Compound & Case & Functional & Remark & Result \\
\hline
gas-phase reaction Al(CH3CH(CH2)CH3)F2 → AlHF2 + CH3C(CH2)CH3 & - & r2SCAN+rVV10//PBE0-D3(BJ) & not checked against measurements & reaction enthalpy at 298 K 115.7 kJ/mol \\
gas-phase reaction AlBrCl2 → AlBrCl + Cl & - & optB88-vdW//PBE0-D3(BJ) & not checked against measurements & reaction enthalpy at 298 K 454.2 kJ/mol \\
reaction of RhH(CO)₄ with Si₂H₆ to form Rh(SiH₃)(CO)₄ and SiH₄ in the gas phase & - & ωB97M-V//ωB97X-D3(BJ) & not checked against measurements & reaction enthalpy at 298 K -45.2 kJ/mol; Gibbs energy of reaction at 100 °C and 1 bar -37.6 kJ/mol; Gibbs energy of reaction at 200 °C and 1 bar -34.9 kJ/mol; Gibbs energy of reaction at 300 °C and 1 bar -32.1 kJ/mol; Gibbs energy of reaction at 400 °C and 1 bar -29.0 kJ/mol \\
insertion reaction MoOF₄ + SiCl₂ → MoO(SiCl₂F)F₃ in the gas phase & - & PBE0-D3(BJ)//ωB97X-D3(BJ) & the same calculation in ωB97M-V missed its lab check on transition metals' reaction enthalpies & reaction enthalpy at 298 K -186.3 kJ/mol \\
gas-phase reaction RhI3 → RhI2 + I & - & ωB97M(2)//PBE0-D3(BJ) & not checked against measurements; a ground state's spin is unsure & reaction enthalpy at 298 K 195.8 kJ/mol \\
reaction of AlCl₃ with SiH₂Cl₂ to form Al(SiHCl₂)Cl₂ and HCl in the gas phase & - & r2SCAN-D4//ωB97X-D3(BJ) & not checked against measurements & reaction enthalpy at 298 K 150.0 kJ/mol \\
gas-phase protolysis Rh(cod)Cp + HI → Rh(cod)I + CpH & cod: 1,5-cyclooctadiene & PBE0-D3(BJ)//ωB97X-D3(BJ) & the same calculation in ωB97M-V missed its lab check on transition metals' reaction enthalpies & reaction enthalpy at 298 K 46.1 kJ/mol \\
gas-phase reaction RhH(PF3)4 + NH3 → Rh(NH2)(PF3)4 + H2 & - & ωB97M(2)//PBE0-D3(BJ) & not checked against measurements; a species has a lower, rearranged form & reaction enthalpy at 298 K 303.0 kJ/mol \\
the gas-phase protolysis ZrF4 + CH3OH → Zr(CH3O)F3 + HF & - & r2SCAN-D4//ωB97X-D3(BJ) & the same calculation in ωB97M-V missed its lab check on transition metals' reaction enthalpies & reaction enthalpy at 298 K 32.4 kJ/mol \\
gas-phase insertion MoH2Cp2 + SiCl2 → MoH(SiHCl2)Cp2 & - & PW6B95-D3(BJ)//ωB97X-D3(BJ) & the same calculation in ωB97M-V missed its lab check on transition metals' reaction enthalpies & reaction enthalpy at 298 K -220.2 kJ/mol \\
homogeneous gas reaction OsO₄ + SiH₄ → OsO₂(SiH₃O)(OH) (addition route) & - & CCSD(T)//ωB97X-D3(BJ) & not checked against measurements & reaction enthalpy at 298 K -180.3 kJ/mol \\
reaction of WOF₄ with Si₂H₆ to form WO(SiH₃)F₃ and SiH₃F in the gas phase & - & PW6B95-D3(BJ)//ωB97X-D3(BJ) & not checked against measurements & reaction enthalpy at 298 K -0.5 kJ/mol \\